Calculations on HfNbN2 [No. 12] with r2SCAN yield a calculated band gap of 0.00 eV.
Calculations on Hf2TiCN2 [P-3m1] with MS2 yield a calculated band gap of 0.00 eV.
With HSE06@PBE, we obtain for the (11-20) surface of InAl2As3 [No. 156] (thickness t = 4.1 Å) a calculated band gap of 2.46 eV.
Calculations on scheelite strontium tungstate [No. 88] with HSE06@PBE yield a calculated band gap of 6.35 eV.